formula	space group	case	method	remark	result
amorphous phase of In-Ga-Zn-O with 2:3:1 cation stoichiometry	-	O atom (of a hydroxyl; neighbours Ga at 1.88 Å (which has 5 O), In at 2.21 Å (6 O); H at 0.971 Å; 0.97 Å from the defect) at interstitial H (charge +1; as a hydroxyl; nearest metals Ga at 2.4 Å, In at 2.4 Å, Zn at 2.5 Å, Ga at 2.6 Å and Ga at 2.9 Å)	LAK ΔSCF on r2SCAN geometries	a learned potential made the glass; without the cell's charged background, about 0.2 eV higher per unit of positive charge	core-level O 1s binding-energy shift (relative to its element's mean in the defect-free film) 1.93 eV
*AlH(CH3)2F → *AlH(CH3)2 + *F on Al3Ta(110) (Al-terminated)	-	-	harmonic transition-state theory on RPBE//rev-vdW-DF2	-	log10 of the forward rate constant in s⁻¹ (200 °C) 4.2; log10 of the forward rate constant in s⁻¹ (300 °C) 5.7; log10 of the forward rate constant in s⁻¹ (400 °C) 6.7; log10 of the backward rate constant in s⁻¹ (300 °C, per site at unit coverages) 10.3
(10-10) face of AlN whose topmost Al atoms each carry one NH2 and whose topmost N atoms each carry one H	-	band of the free N-H stretch of hydrogen-bonded NH2 bonded to Al (one mode per cell) at the reacting site after the step N-H* + HfCl4 → N-HfCl3* + HCl, 0.9 nm² cell	r2SCAN+rVV10	not checked against measurements; noisy force constants; the product may have lower forms	infrared intensity (per cell, field normal to the surface) 0.1 km/mol
elementary step cyclo[CH2CH2CH2CH2CH]* → cyclo[CH2CH2CH2CHCH]* + H* on the W(110) surface	-	-	rev-vdW-DF2	this method missed its lab check	activation barrier from the adsorbed reactant 0.19 eV
Al(C2H5)Cl2 dissociation into AlCl2 and C2H5 on the Al-terminated (110) surface of γ-TiAl	-	-	harmonic transition-state theory on r2SCAN+rVV10//rev-vdW-DF2	the same calculation in rev-vdW-DF2 missed its lab check on barriers; only an estimate, as no saddle converged; the slab's lower magnetic state isn't used	log10 of the forward rate constant in s⁻¹ (200 °C) 7.9; log10 of the forward rate constant in s⁻¹ (300 °C) 8.6; log10 of the forward rate constant in s⁻¹ (400 °C) 9.1; log10 of the backward rate constant in s⁻¹ (300 °C, per site at unit coverages) 11.2; log10 of the reaction probability per collision from the gas (300 °C) 0.0
a-InGaZnO4 (low density, 4.75 g/cc)	-	O atom (neighbours Ga at 1.81 Å (which has 4 O), Zn at 1.89 Å (4 O), Zn at 1.93 Å (4 O)), defect-free, quenched sample 8	r2SCAN ΔSCF	not checked against measurements; a learned potential made the glass	core-level O 1s binding-energy shift (relative to its element's mean in the defect-free film) -0.44 eV
a-SiO2 with OH coverage of 4.1 nm⁻²	-	Si atom (in Cl2HSi; bonded to H and 2 Cl, and to O of the surface) of the adsorbed product of the step O-H* + SiHCl3 → O-SiHCl2* + HCl, coverage 0.69 per nm²	r2SCAN+rVV10	one small patch, and a learned potential made the glass; the surface is metastable, as it has a lower form; the product may have lower forms	bond length Si-H 1.46 Å; shortest bond length Si-Cl 2.03 Å; longest bond length Si-Cl 2.06 Å; bond length Si-O (to the surface) 1.60 Å; height above the adsorbate-free surface's top heavy atom 0.6 Å
CaIr3Si7	R-3c	r2SCAN structure	LAK + Boltzmann transport with a constant mean free path	the same calculation in r2SCAN missed its lab check	apparent carrier density from the size of the mean Hall coefficient at 295 K 1.32 ×10²² cm⁻³; Hall mobility at 295 K per nm of mean free path 1.50 cm²/(V s)
gas-phase ion-pair formation e⁻ + SnMeBr → SnBr⁺ + CH3⁻ + e⁻	-	-	CCSD(T)//ωB97X-D3(BJ)	not checked against measurements	thermochemical threshold energy at 0 K 9.38 eV
ligand-elimination step Rh(CH2CHCH2)* + O* → Rh* + CH2CHCH2O* on Rh(111)	-	-	RPBE//rev-vdW-DF2	the saddle is only one stage's, and another may be higher; DFT didn't follow the whole path	activation barrier from the separately adsorbed reactants 2.12 eV
formation of Zn(SiF2CH3)(CH3) from Zn(CH3)2 and SiF2 via gas-phase insertion	-	-	ωB97X-D3(BJ)	-	activation entropy at 298 K and 1 bar (from separated reactants, singlet path) -156.8 J/(mol K); zero-point contribution to the activation enthalpy (from separated reactants, singlet path) 4.6 kJ/mol
amorphous phase of In-Ga-Zn-O with 1:2:1 cation stoichiometry	-	Ga atom (bonded to 4 O at 1.80 to 1.86 Å), defect-free, quenched sample 1	DFT-r2SCAN	such values missed their lab check; a learned potential made the glass	quadrupole coupling C_Q of ⁷¹Ga -10.4 MHz; field-gradient asymmetry η 0.80